Within r²SCAN, Ir-193 Mossbauer data on AuSnIrSe₃ (gold tin iridium selenide) (Cmcm) is found to have an isomer shift (IS) at the Ir site relative to Ir metal of -0.99 mm/s. Within r²SCAN, Ir-193 Mossbauer data on SrCoIrAs₂ (strontium cobalt iridium arsenide) (I-4m2) is found to have an isomer shift (IS) at the Ir site relative to Ir metal of -0.37 mm/s. Within r²SCAN, the 193Ir Mössbauer spectrum of Ir2ZnB (Cmcm) is found to have an isomer shift (IS) at the Ir site relative to Ir metal of -0.79 mm/s. Within r²SCAN, the 193Ir Mössbauer spectrum of NiIr (Pmma) is found to have an isomer shift (IS) at the Ir site relative to Ir metal of 0.54 mm/s. Ir-193 Mossbauer data on Y-Ru-Ir compound Y₃RuIr₂ (P-3m1) was studied in r²SCAN, where its isomer shift (IS) at the Ir site relative to Ir metal equals 1.32 mm/s. The 193Ir Mössbauer spectrum of Mg2RhIr (Cm) was studied in r²SCAN, where its isomer shift (IS) at the Ir site relative to Ir metal equals 0.53 mm/s. Ir-193 Mossbauer data on Sr-Ir-Pd compound Sr₆IrPd (C2/m) was studied in r2SCAN+rVV10, where its isomer shift (IS) at the Ir site relative to Ir metal equals 2.82 mm/s. Within r²SCAN, Ir-193 Mossbauer data on Sc-Ir-Ga compound ScIr₂Ga₄ (R-3m) is found to have an isomer shift (IS) at the Ir site relative to Ir metal of 0.41 mm/s. Ir-193 Mossbauer data on Y-Co-Ir compound Y₈CoIr₂ (C2/m) was studied in r²SCAN, where its isomer shift (IS) at the Ir site relative to Ir metal equals 3.00 mm/s. Ir-193 Mossbauer data on Sr-Ca-Ir-Ag compound Sr₂Ca₆IrAg (Fm-3m) was studied in r²SCAN, where its isomer shift (IS) at the Ir site relative to Ir metal equals 2.80 mm/s and its QS(Ir) equals 0.00 mm/s. Ir-193 Mossbauer data on Zr-Co-Ir compound Zr₃Co₂Ir (Cmmm) was studied in r²SCAN, where its isomer shift (IS) at the Ir site relative to Ir metal equals 1.96 mm/s. Within r²SCAN, the 193Ir Mössbauer spectrum of RhIrZn4Ge2 (P-6m2) is found to have an isomer shift (IS) at the Ir site relative to Ir metal of 0.15 mm/s. Within r²SCAN, Ir-193 Mossbauer data on Y-Ni-Ir compound Y₃NiIr (C2/m) is found to have an isomer shift (IS) at the Ir site relative to Ir metal of 2.45 mm/s. Ir-193 Mossbauer data on TiMnIrSi (titanium manganese iridium silicide) (F-43m) was studied in r²SCAN, where its isomer shift (IS) at the Ir site relative to Ir metal equals 0.57 mm/s and its QS(Ir) equals 0.00 mm/s. Within r²SCAN, Ir-193 Mossbauer data on V-Ru-Ir compound VRu₂Ir (Ama2) is found to have an isomer shift (IS) at the Ir site relative to Ir metal of 1.22 mm/s. Ir-193 Mossbauer data on Mg-Nb-Ir-Cu compound MgNbIrCu (F-43m) was studied in r²SCAN, where its isomer shift (IS) at the Ir site relative to Ir metal equals 1.84 mm/s and its QS(Ir) equals 0.00 mm/s.